Computed values

Ir(111), with a quarter layer of O in fcc hollows (2×2), C atom (in CO; bonded to O, and to O and Ir of the surface) of reacted dicobalt hexacarbonyl tert-butylacetylene (split into C10H10Co2O4 (on Ir), CO (on Ir and O) and CO2 (with O from the slab, with no bond to the surface)), coverage 0.98 per nm²
functional: RPBE ΔSCF on r²SCAN+rVV10 geometries
remark: not checked against measurements; other products may be lower
core-level C 1s binding-energy shift (relative to C bonded to O and Co in gaseous CCTBA, a mean over 6 such atoms, after adding the adsorbate-free surface's work function): -1.32 eV

aluminum-doped InSb (F-43m) with a dopant concentration of 4.5×10²⁰ atoms/cm³ (3.12% of the indium replaced), ordered neutral dopants, r2SCAN+rVV10 lattice parameters of the pristine host, spin-orbit coupling neglected
functional: HSE06 on r²SCAN geometries
remark: not checked against measurements
rms electron–defect scattering matrix element of the dopant multiplied by supercell volume Ω, for q = 0.83 Å⁻¹ at 0.74 eV from the conduction band edge: 33 eV Å³

a-In-Zn-O (cation ratio In:Zn = 1:1), O atom (neighbours Zn at 1.86 Å (which has 3 O), In at 2.06 Å (5 O), In at 2.22 Å (6 O); 3.01 Å from the defect) at an O vacancy with one H 2.7 Å away (charge 0; as H on metal; the missing O was bonded to 2 In and 1 Zn; the metals nearest to the vacant site are In at 1.7 Å, Zn at 2.1 Å, In at 2.2 Å, In at 3.1 Å and Zn at 3.7 Å)
functional: HSE06 on r²SCAN geometries
remark: a learned potential made the glass; this form is never the stable one in HSE06
s-orbital spin population in the atom's PAW sphere: 0.002 electrons
α minus β p-electron population in the atom's PAW sphere: 0.027 electrons

single interstitial Ir atom in a-SrTiO3, charge state +1, averaged over cells
functional: DD-PBE0 on r²SCAN geometries
remark: not checked against measurements; a learned potential made the glass
Em for migration 10 Å away from the lowest-energy site: 3.20 eV